HSE06@PBE run on orthorhombic LaSbO4 (Pbcn), (010) facet, 12.9 Å thick finished: calculated band gap = 4.41 eV
r2SCAN+D3(BJ) run on cubic YTh3 (Pm-3m), (111) facet, 5.7 Å thick (remark: doubtful) finished: near-Fermi-level density of states (DOS, window half-width ≈ 0.2 eV) = 1.445 states/eV per atom
DFT (PBEsol) run on trigonal MoSi3C4 (P3m1), (11-20) facet, 6.2 Å thick finished: ionization energy = 4.73 eV
MACE-MPA-0 (machine-learned potential) run on tetragonal HfSiSe (P4/nmm), neutral vacancy on the Se sublattice (V(Se)), pure-element reservoirs, 24-atom supercell (remark: doubtful: it relaxed to a cell whose proportions differ from the given one's by over 8%) finished: defect formation enthalpy ΔHf = 3.29 eV
PBE+D3(BJ) run on rhombohedral SnHgSeTe (R3m), 2D sheet, 2L finished: near-Fermi-level density of states (DOS, window half-width ≈ 0.2 eV) = 0.164 states/eV per atom
rev-vdW-DF2 run on TiCrC2 (R-3m), Hf substituting for Ti, 1 in 7 (remark: doubtful: the result may owe much to the strain of another method's geometry) finished: near-Fermi-level density of states (DOS, window half-width ≈ 0.4 eV) = 0.658 states/eV per atom, DOS spin polarization near EF = 14.63 %, total magnetic moment per cell = 2.095 μB, highest spin moment of any atom = 1.105 μB
PET-OMat-S+D3(BJ) (machine-learned potential) run on trigonal In4Se3S (P3m1), neutral Li at an interstitial site (Li(i)), pure-element reservoirs, 32-atom supercell finished: defect formation enthalpy ΔHf = -1.22 eV
DFT (PBE) run on Ga5Al3As8 (P3m1) finished: lattice constant a = 4.058 Å, unit-cell edge length c = 26.71 Å
HSE06@PBE run on monoclinic ZrO2, (010) facet, 10.4 Å thick finished: ionization energy = 4.81 eV
r2SCAN+rVV10 run on monoclinic Na2Be2O3 (P21/c), Hg replacing Na (Hg(Na)), on 1 of 8 sublattice sites finished: total magnetic moment per cell = 0.999 μB, highest spin moment of any atom = 0.163 μB
r2SCAN meta-GGA run on monoclinic Sn2S3Se (Pm) (remark: doubtful: it includes the strain energy of another functional's geometry) finished: formation energy from the elements = -0.48 eV/atom
DFT-LDA run on WMoS4 (P-6m2), In substituting for Mo, 1 in 4 (remark: doubtful: it includes the strain energy of another functional's geometry) finished: ΔE_sub = 5.92 eV
DFT (PBE) run on rhombohedral HfTiC2 (R-3m), neutral vacancy on the Ti sublattice (V(Ti)), 28 atoms per supercell finished: average outward displacement of the defect's nearest neighbors = 0.104 Å, max. displacement of host atoms = 0.110 Å
r2SCAN+rVV10 run on MoPBr (P63mc), sheet, 3 layers (remark: doubtful) finished: electron work function = 3.41 eV
DFT (PBE) run on trigonal PtSb2 (P-3m1), (10-10) facet, 13.8 Å thick finished: specific surface energy = 0.59 J m-2
rSCAN run on orthorhombic TiO2 (Pnma), (001) facet, 13.5 Å thick finished: electron affinity (EA) = 3.97 eV [observed: TiO2 (rutile, P42/mnm): electron affinity = 4 eV (single crystal, vacuum-reduced n-type, derived using Au work function 4.9 eV, Au Schottky barrier height)]
DFT-LDA run on tetragonal TaSiAs (P4/nmm) (remark: doubtful: it includes the strain energy of another functional's geometry) finished: formation energy from the elements = -0.57 eV/atom
PBE+D3(BJ) run on monoclinic Al3B5As8 (Cm) finished: near-Fermi-level density of states (DOS, window half-width ≈ 0.4 eV) = 0.090 states/eV per atom
DFT (PBEsol) run on rhombohedral YAlO3 (R-3c) finished: formation energy from the elements = -3.38 eV/atom [observed: YAlO3 (perovskite, Pnma): formation enthalpy = -1813.4 kJ/mol, or -3.7589 eV/atom (298 K)]
revPBE run on rhombohedral W3Re (R-3m) finished: near-Fermi-level density of states (DOS, window half-width ≈ 0.2 eV) = 0.705 states/eV per atom, ⟨vF⟩ = 6.524 10⁵ m/s
DFT (PBEsol) run on TaInS2 (P-6m2) finished: near-Fermi-level density of states (DOS, window half-width ≈ 0.2 eV) = 0.362 states/eV per atom, ⟨vF⟩ = 4.996 10⁵ m/s
DFT (PBE) run on tetragonal GeSc2Te4 (I-4m2), (100) facet, 5.9 Å thick finished: ionization energy = 5.00 eV
PET-OMat-S (machine-learned potential) run on monoclinic ScVB2 (P21/m), (010) facet, 9.2 Å thick finished: specific surface energy = 2.49 J m-2
PBEsol+D3(BJ) run on Ga2AlAs2Sb (Imm2), neutral Al vacancy, 30-atom cell, from the pure elements (remark: doubtful: it includes the strain energy of another functional's geometry) finished: defect formation enthalpy ΔHf = 2.51 eV
DFT (PBEsol) run on β-SnTe, neutral vacancy on the Sn sublattice (V(Sn)), 32 atoms per supercell (remark: doubtful: the moment doesn't fit the electron count, so bands are partly filled on this k-mesh) finished: total magnetic moment per cell = 0.910 μB, highest spin moment of any atom = 0.052 μB
r2SCAN meta-GGA run on Mg2ZnO3 (P-6m2), Cu substituting for Mg (site 2 of 3), 8.33% Cu finished: total magnetic moment per cell = 1 μB, highest spin moment of any atom = 0.662 μB
HSE06@PBE run on tetragonal K2PtH4 (I4/mmm), (100) facet, 14.2 Å thick finished: calculated band gap = 3.65 eV
DFT-LDA run on Pd (remark: doubtful: the average over energy may be far from the value at the Fermi level itself, and can even change the other way) finished: near-Fermi-level density of states (DOS, window half-width ≈ 0.4 eV) = 1.651 states/eV per atom
DFT-LDA run on Sc2TaNbO8 (Cm) (remark: doubtful) finished: electron effective mass m* = 1.91 m0
HSE06@PBE run on tetragonal Cs2PdI6 (I4/mmm), (100) facet, 4.4 Å thick finished: ionization energy = 6.37 eV
PBEsol+D3(BJ) run on orthorhombic Cu3Al (Pmmn), (100) facet, 4.2 Å thick finished: near-Fermi-level density of states (DOS, window half-width ≈ 0.2 eV) = 0.460 states/eV per atom
DFT-LDA run on monoclinic TaNbMoWAs8 (Cm) (remark: doubtful: it includes the strain energy of another functional's geometry) finished: formation energy referenced to the Cm phases of TaNbW2As8 and TaNbMo2As8 = -0.593 meV per atom